Zr atom adsorbed on Si-terminated C49-ZrSi$_2$(130), bulk-terminated, minimum-surface-energy termination; PBEsol (remark: the same calculation in r2SCAN missed its lab check on pure metals' adatoms; its lowest form is Si vacancy plus Si adatom plus Zr adatom; a lower path may exist; may depend on the cell's size; uses lower magnetic states in which it wasn't relaxed; this ideal face wouldn't be stable in equilibrium); transition-state energy relative to the unreconstructed defect for migration perpendicular to [001] 2.45 eV
SiCl4 adsorbed on Ni/Si-terminated NiSi(111) precovered with 1.9 dmap per nm², 1.54 nm² cell, dmap: 1-dimethylamino-2-propoxide; optB88-vdW//rev-vdW-DF2 (remark: the same calculation in rev-vdW-DF2 missed its lab check on clean surfaces; the layer has a lower arrangement that the search missed); E$_{ads}$ (negative if bound) -0.64 eV
4H-SiC (P63mc), Ni on C's site, 4H polytype, quasi-cubic (k) C site, neutral; HSE06 (partly with r2SCAN force constants) + T-matrix (remark: not checked against measurements; from a small supercell, whose images affect the defect strongly); ν$_{res}$, lowest resonant scattering frequency of phonons, sharp or broad, from phase shifts 3.8 THz
monoclinic HfO2 (P21/c), Si on Hf's site next to Si on Hf's site, in its lowest form at each charge; r2SCAN (remark: not checked against measurements); defect relaxation volume in charge state +1 at E$_F$ = E$_{VBM}$ -2.1 Å³; relaxation volume for q = +1, E$_F$ at the CBM -1.2 Å³
zircon-type HfSiO$_4$, missing Hf atom complexed with antisite Si on the Hf sublattice, charge 0, spin 1, about C1 symmetry, nucleus: O with 1 Si at 1.70 Å and 1 Hf at 2.37 Å, with the most spin; DD-PBE0 on HSE06 geometries; ¹⁷O isotropic hyperfine coupling constant -20.7 MHz; ¹⁷O anisotropic HFCC A$_{aniso}$ (A∥ = A$_{iso}$ + 2A_aniso) -65.9 MHz; ¹⁷O quadrupole coupling constant -15.0 MHz; integrated spin magnetization in the atom's Voronoi volume 0.897 electrons
hydroxylated wurtzite ZnO(10-10), with 3.0 terminal OH, 3.0 bridging OH and 3.0 H2O per nm², surface O atom (bonded to H and Zn, and to Hf of the adsorbate; donating an H bond to O; 0.1 Å below the adsorbate-free surface's top heavy atom) beside the adsorbed product of the step O-H* + Hf(NMe2)4 → O-Hf(NMe2)3* + HNMe2, coverage 0.75 per nm²; r2SCAN+rVV10 (remark: the product may have lower forms); d_O-H 0.99 Å; d_O-Zn 1.94 Å; bond length between surface O and adsorbate Hf 2.11 Å; H···acceptor distance of the hydrogen bond donated to O 1.72 Å
zinc-blende GaAs, antisite Ga on the As sublattice complexed with a C-on-As substitution, charge 0, spin 1/2, about Cs symmetry, nucleus: Ga with 4 As at 2.45 to 2.46 Å, 6.17 Å from the atom with the most spin, mean of 2 alike; HSE06 (remark: probably depends on the cell's size; the isotropic part lacks core polarization); isotropic hyperfine parameter a(⁶⁹Ga) 14.1 MHz; anisotropic part (A∥ − a$_{iso}$)/2 of the ⁶⁹Ga hyperfine interaction 6.17 MHz
single Sb adatom at a close-packed step of Rh(100); transition-state theory on RPBE with PBEsol's prefactor (remark: the same calculation in r2SCAN+rVV10 missed its lab check on barriers); hop frequency per pathway on the terrace at 25 °C 0.00037 s⁻¹; hop frequency per pathway on the terrace at 100 °C 0.57 s⁻¹; hop frequency per pathway on the terrace at 250 °C 2400 s⁻¹; hop frequency per pathway on the terrace at 400 °C 250000 s⁻¹